According to HSE06 ΔSCF on r2SCAN geometries, a random atom in a-InGaZnO4 (cooling rate 3 K/ps) (defect-free) (remark: not checked against measurements; a learned potential made the glass) has a mean O 1s core-level binding-energy shift over 56 sites (relative to the O mean in the defect-free film) of 0.04 eV, an E_b(O 1s, lowest of 56 sites) − E_b(O 1s, defect-free film mean) of -0.84 eV, a highest of 56 site-resolved oxygen 1s binding-energy shifts, with the oxygen mean in the defect-free film taken as zero of 0.99 eV, a site-to-site variation (1σ) in the O 1s core-level shift across 56 sites of 0.44 eV, a relative O 1s binding energy (O mean in the defect-free film set to zero), mean across the 7 sites with 2 Ga + 1 Zn coordination of 0.29 eV and a relative O 1s binding energy (O mean in the defect-free film set to zero), mean across the 3 sites with 1 Ga + 2 Zn coordination of -0.33 eV. At the PBEsol ΔSCF on r2SCAN geometries level, an O atom (bonded to 1 Mo at 2.02 Å and 2 Hf at 2.04 to 2.05 Å; 1.9 Å into the monoclinic HfO2(010) from the electrode's outer plane) in a stack of Mo(110)/monoclinic HfO2(010)/Mo(110) with an excess of 5.6 O atoms nm⁻² (remark: atoms' shifts narrowly missed their lab check; one small model of the interface; the shift's zero is unsure by a few tenths of an eV) shows an O 1s CLS vs. mean BE in m-HfO2(010) at 3–5.5 Å from the metal of -0.51 eV, an initial-state component of the O 1s binding-energy shift, referenced to the average peak position in m-HfO2(010) between 3 and 5.5 Å from the metal of -0.05 eV and a final-state (screening) contribution to the O 1s binding energy shift with respect to the average in monoclinic HfO2(010) at 3–5.5 Å from the metal of -0.46 eV. At the LAK ΔSCF on r2SCAN geometries level, an O atom (neighbours Ga at 1.85 Å (which has 4 O), Ga at 1.87 Å (5 O), Zn at 2.08 Å (4 O)) in gallium zinc oxide (amorphous, 5 Ga per 1 Zn) (defect-free, quenched sample 2) (remark: not checked against measurements; a learned potential made the glass) shows a ΔE_B(O 1s) with respect to the pristine-film O average of -0.06 eV. At the PBEsol ΔSCF on HSE06 geometries level, an O atom (bonded to 3 Si at 1.75 to 1.82 Å; 2.1 Å from the defect's centre; 2.1 Å into the Si from the interface) at a regular Si-Si bond with added H (charge +1; 1.1 Å into the Si from the interface) in a stack of SiO2 film on the Si(001) substrate in model 3 (remark: atoms' shifts narrowly missed their lab check; one small model of the interface; the named bond stays whole, and another breaks) shows an O 1s chemical shift relative to the same atom in the absence of the defect of 1.93 eV, an initial-state O 1s binding energy shift relative to the same atom in the defect-free structure of 2.29 eV and a screening part of the defect-induced O 1s core-level shift (same atom, with vs. without the defect) of -0.36 eV. According to PBEsol ΔSCF on HSE06 geometries, an O atom (bonded to 4 Hf at 2.07 to 2.30 Å; 2.1 Å from the defect's centre; 5.2 Å into the monoclinic HfO2 from the interface) at interstitial H (charge -1; 4.5 Å into the monoclinic HfO2 from the interface) in a stack of monoclinic-phase (001) HfO2 on top of a-SiO2 (remark: atoms' shifts narrowly missed their lab check; one small model of the interface) has an O 1s chemical shift relative to the same atom in the absence of the defect of -0.50 eV, an initial-state O 1s binding energy shift relative to the same atom in the defect-free structure of -0.47 eV and a screening part of the defect-induced O 1s core-level shift (same atom, with vs. without the defect) of -0.03 eV. According to PBEsol ΔSCF on r2SCAN+rVV10 geometries, an O atom (in C8H20HfO4; bonded to C and Hf, and to Si of the surface) of reacted Hf(OEt)4 (split into C6H15HfO3 (on O) and C2H5O (on Si)) on non-crystalline SiO2 carrying 4.1 OH per nm² of surface (coverage 0.34 per nm²) (remark: not checked against measurements; one small patch, and a learned potential made the glass; the surface is metastable, as it has a lower form; other products may be lower) has a core-level O 1s binding-energy shift (relative to O bonded to C and Hf in gaseous Hf(OEt)4) of 1.67 eV. According to r2SCAN ΔSCF, an O atom (of a hydroxyl; neighbours Zn at 2.04 Å (which has 5 O), Zn at 2.05 Å (4 O), Ga at 2.11 Å (5 O); H at 0.974 Å; 0.97 Å from the defect) at interstitial H (charge -1; as a hydroxyl; nearest metals Zn at 2.5 Å, Zn at 2.6 Å, Zn at 2.7 Å, Ga at 2.8 Å and Ga at 2.8 Å) in a-In–Ga–Zn–O with cation ratio In:Ga:Zn = 1:3:6 (remark: a learned potential made the glass; metals trap two of the electrons, and in HSE06 such forms are almost never as stable as charge +1; without the cell's charged background, about 0.2 eV higher per unit of positive charge) has a ΔE_B(O 1s) with respect to the pristine-film O average of 1.47 eV. According to PBEsol ΔSCF on HSE06 geometries, an O atom (bonded to 3 Hf at 2.06 to 2.25 Å and 1 La at 2.49 Å; 2.5 Å into the amorphous HfO2 from the SiO2/HfO2 interface nearest the channel's lower face) in a stack of lanthanum-doped HfO2/SiO2 on (001) silicon (remark: atoms' shifts narrowly missed their lab check; one small model of the interface; includes this model's interface dipole) has an O 1s CLS (ref. mean BE inside a-SiO2 on the upper channel surface) of -1.91 eV, an initial-state (IS) core-level shift ΔE_IS of O 1s, with the mean binding energy inside the amorphous SiO2 on the channel's top face taken as zero of -0.65 eV and a screening term in ΔE_B(O 1s), with zero at the interior mean of the a-SiO2 film on the top surface of the channel of -1.26 eV.